crystal, symmetry, functional, mean atomic volume [Å³/atom]
hexagonal Cu3Pb intermetallic, No. 194, r2SCAN meta-GGA, 15.3